According to DFT (r2SCAN), the (210) surface of barium manganate (space group Pnma) has a work function Φ of 5.56 eV.
At the DFT (r2SCAN) level, CaNa$_{2}$Si$_{4}$ (space group R$\bar{3}$m) shows a shear modulus of elasticity of 18 GPa and an elastic modulus of 45 GPa.
According to DFT (r2SCAN), InLu$_{3}$O (space group Pm$\bar{3}$m) has a magnetization M of 0.00 Bohr magnetons per atom.
At the DFT (r2SCAN) level, In$_{3}$Ca$_{5}$ (space group I4/mcm) shows a shear modulus of elasticity of 16 GPa and an elastic modulus of 40 GPa.